First-principles data

- pilsenite (Bi4Te3) [R-3m]: DFT (LDA) heat of formation -0.16 eV/atom
- TiTe3 [P21/m]: r2SCAN+D3(BJ) density of states within about 0.4 eV of the Fermi energy 0.334 states/eV per atom, highest Γ-point phonon frequency of the simulation cell 259.3 cm⁻¹
- CoAg3C6P6 [P-31m]: DFT (LDA) (remark: doubtful: it relaxed to a cell whose proportions differ from the given one's by over 8%) theoretical band gap 0.81 eV
- CsMgAuS2 [Cmme]: DFT-PBEsol average electronic part of the relative permittivity 4.998, isotropically averaged refractive index n(λ → ∞) 2.236
- Ga5Al2P3Sb4 [R3m], +3% biaxial strain in the (0001) plane: DFT-r2SCAN theoretical band gap 0.00 eV
- RbLiO2 [P63/mmc]: DFT-r2SCAN CBM effective mass 0.46 mₑ
- ScZrAuZn [P4mm]: DFT-PBEsol (remark: without LO-TO splitting) ω_max(Γ) 225 cm⁻¹
- CrB-type YCo [Cmcm]: optB86b-vdW net magnetic moment μ 0.28 μB/atom [lab value: YCo (amorphous): saturation moment per atom = 0.3 μB (film, 4.2 K)]
- AlNiCu2 [Pmm2], on the lattice of IrNiCu2: DFT-r2SCAN room-temperature resistivity 6.7 uOhm cm
- Cu2In3 [P-3m1]: MACE-MPA-0 (machine-learned potential) heat of formation 0.05 eV/atom
- CaMgAgAuZn [C2221]: WC density of states within about 0.4 eV of the Fermi energy 0.446 states/eV per atom
- Ba2ZnSeO6 [Fm-3m], +1.2% biaxial strain in the (001) plane: PET-MAD-S 1.6+D3(BJ) (machine-learned potential) strain energy per atom 1.406 meV/atom, mean in-plane normal stress in the tension-positive convention 1.399 GPa
- Ba2MgCl6 [P-62m]: DFT-r2SCAN volume 25.6 Å^3/atom
- ZnAl3 [C2/m]: SCAN density of states within about 0.2 eV of the Fermi energy 0.344 states/eV per atom, mean Fermi speed 12.77 10⁵ m/s
- B1 CrC, +1.6% biaxial strain in the (110) plane: DFT-HSE06 lowest optical phonon frequency at Γ (imaginary shown as negative) 303.3 cm⁻¹
- Pd5Sn [C2]: r2SCAN+SOC (remark: doubtful: it includes the strain energy of another functional's geometry) heat of formation -0.34 eV/atom
- ZrTi2S5Se [P3m1]: HSE06+D3(BJ) theoretical lowest direct band-gap energy E_dir 0.523 eV, Voigt–Reuss–Hill shear modulus 36.71 GPa, modulus of elasticity (Hill average) 87.80 GPa, C11 154.6 GPa, C12 29.57 GPa, C13 11.81 GPa
- CaAs2O6 [P-31m]: DFT (LDA) average electronic part of the relative permittivity 3.563, isotropically averaged refractive index n(λ → ∞) 1.888, signed birefringence (nε − nω) -0.178 [lab value: refractive index = 1.635 (at 589 nm, greatest principal value)]
- Ag2HfWO6 [R-3]: vdW-DF3-opt2 theoretical band gap 1.56 eV
- Mg4TaVAs6 [Cm]: PET-OMAD-S (machine-learned potential) volume 25.5 Å^3/atom
- PbSnZn2Te4 [C2/m]: DFT-PBEsol bulk modulus B0 53 GPa
- TiPb [Cmcm]: DFT-r2SCAN volume 21.9 Å^3/atom
- In5P2As3 [I-4m2], on the lattice of In5P2Sb3: DFT-r2SCAN lowest optical phonon frequency at Γ (imaginary shown as negative) 45.97 cm⁻¹
- Mg2Hg2S3Se [R3m], -1% biaxial strain in the (11-20) plane: DFT-PBEsol (remark: without LO-TO splitting) ω_max(Γ) 356 cm⁻¹